Computed values

## amorphous Ga-Zn-O with Ga:Zn = 5:1, Ga atom (bonded to 5 O; 3.23 Å from the defect) at an O vacancy with one H 2.2 Å away (charge -1; as H on metal; the missing O was bonded to 2 Ga and 1 Zn; the metals nearest to the vacant site are Ga at 1.4 Å, Ga at 1.6 Å, Zn at 2.4 Å, Ga at 2.7 Å and Zn at 3.1 Å)
HSE06 on r2SCAN geometries results
remark: such values missed their lab check; a learned potential made the glass; metals trap two of the electrons
quadrupole coupling C_Q of ⁷¹Ga: 14.4 MHz

## a-Ga₂O₃, Ga atom (bonded to 5 O at 1.84 to 2.25 Å), undefected host, quenched structure no. 6
HSE06 on r2SCAN geometries results
remark: such values missed their lab check; a learned potential made the glass
quadrupole coupling C_Q of ⁷¹Ga: -12.6 MHz

## amorphous Ga-Zn-O with Ga:Zn = 2:1, Ga atom (bonded to 4 O; 3.91 Å from the defect) at interstitial H (charge -1; as a hydroxyl; nearest metals Ga at 2.5 Å, Ga at 2.7 Å, Ga at 3.1 Å, Ga at 3.3 Å and Ga at 3.3 Å)
LAK on r2SCAN geometries results
remark: such values missed their lab check; a learned potential made the glass; metals trap two of the electrons; includes a lasting rearrangement of the glass
quadrupole coupling C_Q of ⁷¹Ga: -13.6 MHz

## amorphous In-Ga-Zn oxide (In:Ga:Zn = 2:3:1), Ga atom (bonded to 5 O at 1.89 to 1.99 Å), defect-free, quenched sample 3
HSE06 on r2SCAN geometries results
remark: such values missed their lab check; a learned potential made the glass
quadrupole coupling C_Q of ⁷¹Ga: 23.7 MHz